Formula & Symmetry & Theory & Density of states within about 0.4 eV of the Fermi level [states/eV per atom] \\
\hline
Mo₇Ti & Cmmm, #65 & AM05 & 0.544 \\